1. HfO2, (010) film, about 8 Å thick, with Zr for the outermost Hf: DFT-PBE ionisation energy 3.52 eV
2. Sc5GaN6 (P-6m2), neutral Sc vacancy (V_Sc) (site 3 of 3), 36 atoms per supercell: optB88-vdW (remark: doubtful: the moment doesn't fit the electron count, so bands are partly filled on this k-mesh) total spin moment ms of the cell 2.526 μB, largest local magnetic moment (spin contribution) 0.495 μB
3. RbBa2PCl2 (P-6m2), (11-20) surface, 8.9 Å film: DFT-PBE ionisation energy 2.72 eV
4. Th2AsP (P4/mmm): DFT-PBEsol average DOS within approximately ±0.4 eV of the Fermi level 0.692 states/eV per atom, modulus of rigidity (Hill average) 48.86 GPa, VRH-averaged elastic modulus E 127.8 GPa, alloy formation enthalpy from the Pm-3m parent compounds ThP and ThAs 12.17 meV/atom, Poisson's ratio from the Hill-averaged bulk and shear moduli 0.307, vL (polycrystal) 4.088 km/s